Computed values

ScSeTe in P-1; r²SCAN; lowest optical phonon at the zone centre (negative if imaginary): 56.80 cm⁻¹